{"formula": "HfSn2GeO8", "sg": "C2/m, No. 12", "xc": "r²SCAN", "formation energy [eV per atom]": -2.34}
{"formula": "Mg2ZrIn5", "sg": "C222, No. 21", "xc": "MACE-MPA-0 (machine-learned potential)", "highest zone-centre vibration of the computed cell [cm⁻¹]": 188.5}